- hexagonal close-packed Rh, (0001) surface, 17.5 Å film: PBEsol E_surf 2.4 J/m^2
- Cd2HgZn2S5 [R3m], (11-20) surface, 8.0 Å film: LDA (remark: doubtful: it includes the strain energy of another functional's geometry) E_surf 0.4 J/m^2
- beta-tin Si, (001) surface, 6.6 Å film: LDA E_surf 1.2 J/m^2 [measured: Si (Fd-3m): surface energy 1.24 J/m² (single crystal, solid-vapour)]
- Ge2N2O [Cmc21], (010) surface, 8.8 Å film: SevenNet-l3i5 (machine-learned potential) E_surf 1.6 J/m^2
- TiMoGe2Si2 [C2], (100) surface, 8.4 Å film: PBEsol (remark: doubtful: it includes the strain energy of another functional's geometry) E_surf 1.8 J/m^2
- L11 NiCu [R-3m], (11-20) surface, 7.5 Å film: PBE E_surf 2.0 J/m^2
- MoOS [Cmmm], (100) surface, 6.9 Å film: PBE E_surf 0.3 J/m^2
- NaCl-type BaO, (110) surface, 9.9 Å film: PBE+D4 (remark: doubtful: it includes the strain energy of another functional's geometry) E_surf 1.0 J/m^2
- Mn2Au5 [C2/m], (100) surface, 13.5 Å film: LDA (remark: doubtful: it includes the strain energy of another functional's geometry) E_surf 2.0 J/m^2
- Ga2Al3P4As [Cm], (010) surface, 5.8 Å film: PBEsol E_surf 1.0 J/m^2
- HfTiSi4 [Amm2], (010) surface, 3.6 Å film: PET-MAD-S 1.6 (machine-learned potential) E_surf 1.9 J/m^2
- Sc2CSe [P3m1], (11-20) surface, 5.7 Å film: PBE E_surf 0.7 J/m^2
- Fe2CoPt [Cmcm], (001) surface, 8.1 Å film: PBEsol E_surf 2.1 J/m^2
- rock-salt MgS [Fm-3m], (110) surface, 11.0 Å film: PBEsol E_surf 1.0 J/m^2
- hexagonal VB2, (11-20) surface, 7.5 Å film: r2SCAN (remark: doubtful: it includes the strain energy of another functional's geometry) E_surf 3.2 J/m^2
- beta-Sn [I41/amd], (100) surface, 11.6 Å film: WC (remark: doubtful: it includes the strain energy of another functional's geometry) E_surf 0.5 J/m^2 [measured: Sn (I41/amd): mean surface energy 0.68 J/m² (polycrystal)]
- In3P2As [P3m1], (11-20) surface, 6.2 Å film: PBEsol (remark: doubtful: it includes the strain energy of another functional's geometry) E_surf 0.7 J/m^2
- Ga3As2Sb [Imm2], (010) surface, 12.6 Å film: LDA (remark: doubtful: it includes the strain energy of another functional's geometry) E_surf 0.8 J/m^2
- RuIr [P-6m2], (11-20) surface, 6.8 Å film: PW91 (remark: doubtful: it includes the strain energy of another functional's geometry) E_surf 3.4 J/m^2
- chalcopyrite AgGaS2, (110) surface, 10.0 Å film: PET-OMat-S (machine-learned potential) E_surf 0.3 J/m^2
- Ni2Cu3Al5 [Cm], (010) surface, 8.0 Å film: PW91 (remark: doubtful: it includes the strain energy of another functional's geometry) E_surf 1.6 J/m^2
- zinc-blende AlAs [F-43m], (110) surface, 10.1 Å film: LDA E_surf 0.9 J/m^2
- Ti2CN [R-3m], (10-10) surface, 5.2 Å film: PBEsol E_surf 3.9 J/m^2
- TiVSi4 [Amm2], (010) surface, 3.5 Å film: PBEsol E_surf 2.3 J/m^2
- rock-salt HfN [Fm-3m], (110) surface, 6.4 Å film: PBE E_surf 2.7 J/m^2
- Pb5SSe4 [Immm], (100) surface, 4.4 Å film: PBE E_surf 0.2 J/m^2
- Pb3SSeTe [P3m1], (11-20) surface, 4.4 Å film: PBEsol (remark: doubtful: it includes the strain energy of another functional's geometry) E_surf 0.3 J/m^2
- rock-salt EuO, (001) surface, 9.9 Å film: SevenNet-l3i5 (machine-learned potential) E_surf 0.4 J/m^2
- CaF2-type CoSi2, (111) surface, 9.2 Å film: revPBE (remark: doubtful: it includes the strain energy of another functional's geometry) E_surf 1.4 J/m^2
- InAl2Sb3 [P3m1], (11-20) surface, 4.5 Å film: PET-OMat-S (machine-learned potential) E_surf 0.4 J/m^2
- Al3NAs2 [I-4m2], (100) surface, 7.5 Å film: PBE E_surf 0.6 J/m^2
- Ag2CuSn [Pmn21], (100) surface, 4.6 Å film: LDA (remark: doubtful: it includes the strain energy of another functional's geometry) E_surf 1.0 J/m^2